* V2RuIr5 [Amm2]: r2SCAN V 3d contribution to N(E_F) in states per eV per V atom 0.37, Ru 4d contribution to N(E_F) in states per eV per Ru atom 0.65, Ir 5d contribution to N(E_F) in states per eV per Ir atom 0.39
* orthorhombic scandium chromium germanide (Sc2Cr4Ge5) [Ibam, #72]: r2SCAN mean atomic volume 15.9 Å³/atom
* monoclinic Cu5Se2S2 [Cm, #8]: r2SCAN number of 3d electrons per copper atom in filled states 9.6, mean energy of the filled copper 3d states measured from the Fermi level -2.61 eV, number of 4p electrons per selenium atom in filled states 4.8, mean energy of the filled selenium 4p states measured from the Fermi level -3.44 eV, number of 3p electrons per sulfur atom in filled states 4.9, mean energy of the filled sulfur 3p states measured from the Fermi level -4.00 eV
* orthorhombic Hf2BN [Cmcm, #63]: r2SCAN DOS(E_F) 0.24 per eV per atom
* monoclinic gadolinium chloride (Gd2Cl3) [C2/m, #12]: r²SCAN+rVV10 max. atomic-sphere spin moment m_s 7.19 Bohr magnetons [measured: Gd2Cl3 (phase not stated): ordered moment 5.5 μB (single crystal, for Gd, Gd1 site (octahedra bases), not saturated at 14.5 K, neutron diffraction)]
* tetragonal calcium iridium palladium nitride (Ca2IrPdN) [P4/mmm, #123]: r2SCAN shear modulus μ 40.5 GPa, Young's modulus (Y) 106 GPa, Poisson ratio 0.31, density 7.01 g/cc, bulk modulus under hydrostatic loading 76.5 GPa, Ranganathan–Ostoja-Starzewski anisotropy index 4.7
* Zr2V4Zn3N3 [C2/c]: r2SCAN number of 4d electrons per zirconium atom in filled states 3.1, mean energy of the filled zirconium 4d states measured from the Fermi level -2.56 eV, number of 3d electrons per vanadium atom in filled states 3.8, mean energy of the filled vanadium 3d states measured from the Fermi level -2.43 eV, number of 3d electrons per zinc atom in filled states 9.9, mean energy of the filled zinc 3d states measured from the Fermi level -7.26 eV
* hexagonal magnesium rhodium boride (MgRh3B) [P63/mmc, #194]: r2SCAN mean atomic volume 13.2 Å³/atom
* monoclinic Ga2Te2BrCl [Cm, #8]: r²SCAN+rVV10 electron effective mass along b 0.15 m_0, conduction-band effective mass at 17° from the c axis 0.53 m_0, effective electron mass at 17° to the a* axis 3.4 m_0
* triclinic CuSb6O8(SO4)2 [P-1, #2]: r²SCAN+rVV10 hole effective mass m_h* at 4° from the (100) normal 2.5 m_0, hole effective mass at 25° from the normal to the ab plane 10 m_0, hole effective mass at 25° from the b axis 16 m_0
* triclinic MgCr2Sb2(PO4)4 [P-1, #2]: HSE06 calculated direct gap E_g^dir 3.56 eV, calculated E_g^SOC 3.47 eV
* orthorhombic Ti-V-Ir compound TiVIr2 [Cmcm, #63]: r2SCAN mean atomic volume 14.3 Å³/atom